MACE-MPA-0 (machine-learned potential) run on ordered Mg0.5Zn0.5O (space group C2), uniaxial [010] strain of +1.5% finished: atomic volume = 12 A^3/atom